Formula	Symmetry	Case	Functional	Remark	Result
wurtzite ZnO	P63mc	F on O's site next to a vacancy of Zn, in its lowest form at each charge	DD-r²SCAN	not checked against measurements	minimum eigenvalue of the elastic dipole tensor P(q = +1), electron chemical potential at the VBM (positive for a defect that expands the host) 6.5 eV; elastic dipole tensor, middle principal component, q = +1, EF at VBM, positive if the defect expands the lattice 8.6 eV; largest eigenvalue of the defect force-dipole tensor at charge +1, with the Fermi level at the valence band edge (positive when the defect expands the lattice) 9.6 eV
Mo in place of one Rh atom 2.2 Å below the Rh(111) surface	-	-	BEEF-vdW on rescaled rev-vdW-DF2 geometries	the same calculation in rev-vdW-DF2 missed its lab check on pure metals	formation energy of substitutional Mo on the Rh site (referenced to the elemental solids) -1.39 eV; seg. energy (ref. like site at depth 4.3 Å, negative favors this site) -0.42 eV
amorphous Ga-Zn mixed oxide with a molar Ga-to-Zn ratio of 1:1	-	O atom (bonded to 2 Ga and 1 Zn; to 2 Ga and 2 Zn without the defect; 3.83 Å from the defect) at interstitial H (charge -1; as a hydroxyl; nearest metals Ga at 2.2 Å, Ga at 2.4 Å, Zn at 2.4 Å, Zn at 2.6 Å and Zn at 2.7 Å)	LAK on r²SCAN geometries	such values missed their lab check; a learned potential made the glass; metals trap two of the electrons, and in HSE06 such forms are almost never as stable as charge +1; includes a lasting rearrangement of the glass	¹⁷O quadrupole coupling constant (C_Q) -3.67 MHz
the reaction Ir(Me-amd)* + H* → Ir* + HMe-amd* on Ir(111)	-	HMe-amd: N,N'-dimethylacetamidine, Me-amd: N,N'-dimethylacetamidinate	rev-vdW-DF2	this method missed its lab check; the saddle is only one stage's, and another may be higher; DFT didn't follow the whole path	activation energy relative to the separately adsorbed reactants 1.22 eV
bare Cu(110)	-	reaction Hf(NMe2)4 → C8H23HfN4* + H* (by C-H scission; Hf(NMe2)4 = tetrakis(dimethylamido)hafnium) at a full inhibitor layer of butanethiol (bound by BuSH → C4H9S* + ½ H2; 5.6 per nm²), 1.08 nm² cell, gas at 10 Pa	transition-state theory on r²SCAN+rVV10	not checked against measurements; a surface atom is drawn up, over an unknown barrier; from a constrained structure, not a true saddle; the final products' energy is unknown; the inhibitors move aside, over an unknown barrier; with estimated vibrations	common logarithm of the net per-site reaction rate in s⁻¹ at 150 °C, competition from other reactions ignored -40.3; common logarithm of the net per-site reaction rate in s⁻¹ at 250 °C, competition from other reactions ignored -33.6; common logarithm of the net per-site reaction rate in s⁻¹ at 350 °C, competition from other reactions ignored -29.1
gas-phase reaction Ir(MeCp)(C2H4)2 → Ir(MeCp)(C2H4) + C2H4	-	-	r²SCAN-D4//PBE0-D3(BJ)	not checked against measurements	BDE_298 203.8 kJ/mol
otherwise H-covered Si(001) with a (2×1) reconstruction	-	reaction CH3* + H* → CH4(g) (recombinative desorption) at neighbouring atoms of two dimers in one row (Si-CH3 and Si-H), 2.36 nm² cell	r²SCAN+rVV10	-	change in activation barrier due to zero-point energy -0.12 eV
wurtzite AlN with Li on 8.33% of the cation sites and P on 8.33% of the cation sites	-	stress-free, one quasi-random Al40Li4P4N48 cell, single domain	r²SCAN	not checked against measurements	elastic modulus C11 354 GPa; elastic modulus C12 122 GPa; elastic modulus C13 97 GPa; elastic modulus C33 295 GPa; elastic modulus C44 110 GPa
gas-phase dissociative ionization e⁻ + Ni(CO)3(SMe2) → Ni(CO)2(SMe2)⁺ + CO + 2 e⁻	-	-	B2GP-PLYP-D3(BJ)//ωB97X-D3(BJ)	not checked against measurements; the double hybrid and the other functionals disagree	thermochemical threshold at 0 K 10.06 eV
aqueous cleavage of the Si-N bond of Si(NH2)2(OH)-NHSiH3 (a cluster model of silicon nitride) by water (helped by NH4⁺)	-	3 further explicit waters, etchant at 1 mol/L, an alternative to the lowest path found, associative path	ωB97M-V/SMD//B3LYP-D4	this method missed its lab check; a structure keeps a stray imaginary mode; ωB97M-V's Si-N barriers are far below those from measured etch rates	overall free-energy barrier ΔG‡ (25 °C, largest climb from the reactants or any earlier minimum) 43.6 kJ/mol
gas-phase dissociative electron attachment e⁻ + GaH2Me → GaHMe + H⁻	-	-	CCSD(T)//ωB97X-D3(BJ)	not checked against measurements	thermochemical threshold at 0 K 2.73 eV
OH-terminated amorphous HfO₂ (6.7 OH nm⁻²)	-	reaction O-H* + HfCp2Me2 → O-Hf(C5H5)2Me* + CH4 (HfCp2Me2 = bis(cyclopentadienyl)dimethylhafnium) at a full inhibitor layer of aniline (bound by aniline + OH* → C6H6N* + H2O; 4.2 per nm²), less one molecule per cell,, 1.19 nm² cell, gas at 10 Pa	transition-state theory on r²SCAN+rVV10	not checked against measurements; a surface atom is drawn up, over an unknown barrier; one patch of a glass that a learned potential made; with estimated vibrations	common logarithm of the net per-site reaction rate in s⁻¹ at 150 °C, competition from other reactions ignored -19.0; common logarithm of the net per-site reaction rate in s⁻¹ at 250 °C, competition from other reactions ignored -15.9; common logarithm of the net per-site reaction rate in s⁻¹ at 350 °C, competition from other reactions ignored -13.7